DFT results

crystal, space group, functional, result
NaFr2AsBr6, "Fm-3m, cubic", r²SCAN+rVV10, m_e* 0.44 mₑ
AgTe, "C2/m, monoclinic", r²SCAN+rVV10, volume-normalised absorption cross-section of a small spherical particle in water over 400–700 nm 9.7 μm²/μm³; volume-normalised absorption cross-section of a small spherical particle in water over 700–1350 nm 11 μm²/μm³